r2SCAN predicts that SnCaLiN in I4mm has a permittivity at 633 nm (ε1) of -0.25 and a permittivity at 633 nm (ε2) of 2.9.

r2SCAN predicts that Cu2Ni4La3 in C2/m has a permittivity at 633 nm (ε1) of 0.06 and a permittivity at 633 nm (ε2) of 20.

r2SCAN gives Al12Au7Ca2 in P-3 a permittivity at 633 nm (ε1) of -8.0 and a permittivity at 633 nm (ε2) of 20.

r2SCAN gives ordered PtSb0.75As0.25 in P-6m2 a permittivity at 633 nm (ε1) of -16 and a permittivity at 633 nm (ε2) of 18.

r2SCAN gives Cd3AuLi8 in Cm a permittivity at 633 nm (ε1) of -12 and a permittivity at 633 nm (ε2) of 3.9.

r2SCAN gives ZnNi2Zr2 in Immm a permittivity at 633 nm (ε1) of -3.5 and a permittivity at 633 nm (ε2) of 18.

r2SCAN gives W3La2Si4 in P2_1/c a permittivity at 633 nm (ε1) of 5.9 and a permittivity at 633 nm (ε2) of 19.

r2SCAN predicts that Co5TiY4 in P4/mmm has a permittivity at 633 nm (ε1) of 7.1 and a permittivity at 633 nm (ε2) of 21.

r2SCAN predicts that GaZnRhSc in F-43m has a permittivity at 633 nm (ε1) of 7.7 and a permittivity at 633 nm (ε2) of 18.

r2SCAN gives TaAs2 in C2/m a permittivity at 633 nm (ε1) of 19 and a permittivity at 633 nm (ε2) of 15.

r2SCAN gives ZrTa5Nb4 in P4/mmm a permittivity at 633 nm (ε1) of -5.1 and a permittivity at 633 nm (ε2) of 11.

r2SCAN predicts that YRh2Sn in P4/mmm has a permittivity at 633 nm (ε1) of 4.5 and a permittivity at 633 nm (ε2) of 26.

r2SCAN predicts that Sc2Mg2PdPt2Zn in P-4m2 has a permittivity at 633 nm (ε1) of -8.9 and a permittivity at 633 nm (ε2) of 6.9.

r2SCAN gives In2Co3V in P4/mmm a permittivity at 633 nm (ε1) of 7.5 and a permittivity at 633 nm (ε2) of 23.

r2SCAN predicts that Au2Mg5 in Ibam has a permittivity at 633 nm (ε1) of -18 and a permittivity at 633 nm (ε2) of 20.

r2SCAN gives RhLa2P in Amm2 a permittivity at 633 nm (ε1) of 5.5 and a permittivity at 633 nm (ε2) of 19.

r2SCAN gives Ir5RuNb6 in C2/m a permittivity at 633 nm (ε1) of 17 and a permittivity at 633 nm (ε2) of 27.

r2SCAN predicts that Sc5AuGa4 in P4/mmm has a permittivity at 633 nm (ε1) of -2.0 and a permittivity at 633 nm (ε2) of 22.

r2SCAN predicts that SnZn3Rh4 in R-3m has a permittivity at 633 nm (ε1) of 1.2 and a permittivity at 633 nm (ε2) of 19.

r2SCAN gives W3Ge in Pm-3n a permittivity at 633 nm (ε1) of 18 and a permittivity at 633 nm (ε2) of 25.

r2SCAN gives Sn2InRu in Cmcm a permittivity at 633 nm (ε1) of 13 and a permittivity at 633 nm (ε2) of 22.

r2SCAN predicts that Au3AgY2 in P-3m1 has a permittivity at 633 nm (ε1) of -5.9 and a permittivity at 633 nm (ε2) of 9.6.

r2SCAN predicts that ZnHfGe in I4/mmm has a permittivity at 633 nm (ε1) of 6.4 and a permittivity at 633 nm (ε2) of 15.

r²SCAN+rVV10 predicts that SnAc3N in Pm-3m has a permittivity at 633 nm (ε1) of 0.55 and a permittivity at 633 nm (ε2) of 18.